Simulation summary

## monolayer Ga2S3 in the α-In2Se3 structure, biaxial strain ε = +2%, relaxation started from a polar configuration, tetrahedrally coordinated metal below and octahedrally coordinated metal above
PBEsol results
remark: not checked against measurements
a: 3.658 Å
geometric thickness (between the outermost planes of atomic centers): 5.84 Å
height of the middle anion above the metals' mean: 0.344 Å
out-of-plane dipole moment per unit area P_2D (positive upward): -12.63 pC/m
ΔV (vacuum above minus vacuum below): -1.426 V
mean in-plane 2D stress (positive if tensile): 2.71 N/m